Simulation summary

DFT (r2SCAN) gives rhombohedral Y14N9S5 (#166) a width of the transparency window above the lowest plasmon of 0.00 eV, a photon-energy span of the hyperbolic band of 0.18 eV, a C* value in CIELAB colour space of 17, a lightness in CIE L*a*b* colour space of 40, a CIE a* of 16 and a b* of -7.

DFT (r2SCAN) gives rhombohedral Zr4Hf3Sc8CdN16 (#160) a width of the transparency window above the lowest plasmon of 0.46 eV, a photon-energy span of the hyperbolic band of 0.00 eV, a C* value in CIELAB colour space of 55, a lightness in CIE L*a*b* colour space of 44, a CIE a* of 55 and a b* of -3.

r2SCAN+rVV10 predicts that rhombohedral Ba2K5Te3 (#160) has a width of the transparency window above the lowest plasmon of 1.37 eV, a photon-energy span of the hyperbolic band of 0.23 eV, a C* value in CIELAB colour space of 19, a lightness in CIE L*a*b* colour space of 29, a CIE a* of 2 and a b* of -19.

r2SCAN+rVV10 predicts that Na3W2O7 (P21/c) has a width of the transparency window above the lowest plasmon of 1.92 eV, a photon-energy span of the hyperbolic band of 0.73 eV, a C* value in CIELAB colour space of 21, a lightness in CIE L*a*b* colour space of 25, a CIE a* of -4 and a b* of -21.

DFT (r2SCAN) gives tetragonal Ba17O16 (#87) a width of the transparency window above the lowest plasmon of 3.54 eV, a photon-energy span of the hyperbolic band of 0.34 eV, a C* value in CIELAB colour space of 6, a lightness in CIE L*a*b* colour space of 38, a CIE a* of 0.00 and a b* of -6.

DFT (r2SCAN) predicts that rhombohedral Hf5Ca3N8 (#166) has a width of the transparency window above the lowest plasmon of 0.97 eV, a photon-energy span of the hyperbolic band of 0.00 eV, a C* value in CIELAB colour space of 29, a lightness in CIE L*a*b* colour space of 33, a CIE a* of 4 and a b* of -29.

DFT (r2SCAN) predicts that tetragonal Zr15MgLi4N20 (#87) has a width of the transparency window above the lowest plasmon of 0.30 eV, a photon-energy span of the hyperbolic band of 0.29 eV, a C* value in CIELAB colour space of 17, a lightness in CIE L*a*b* colour space of 47, a CIE a* of -3 and a b* of -17.

DFT (r2SCAN) gives tetragonal Sn3Li10Na2Sb (#123) a width of the transparency window above the lowest plasmon of 0.69 eV, a photon-energy span of the hyperbolic band of 0.00 eV, a C* value in CIELAB colour space of 34, a lightness in CIE L*a*b* colour space of 43, a CIE a* of -2 and a b* of -34.